Calculated properties

RPBE gives pyrochlore Ca2Ir2O7 (compare: mixture) a V_RPBE of 12.69 Å^3/atom, a ΔEf (RPBE) of -1.462 eV/atom and a maximum local magnetic moment (RPBE) of 0.16 μB.

RPBE gives LaPtGe (I41md) (compare: elements) a V_RPBE of 23.89 Å^3/atom and a ΔEf (RPBE) of -1.090 eV/atom.

RPBE predicts that NdFe6Ga6 (Immm) (compare: mixture) (remark: 4f levels left out) has a V_RPBE of 15.00 Å^3/atom and a ΔEf (RPBE) of -0.263 eV/atom.

RPBE predicts that Ti3S (Cmcm) (compare: mixture) has a V_RPBE of 15.50 Å^3/atom and a ΔEf (RPBE) of -0.756 eV/atom.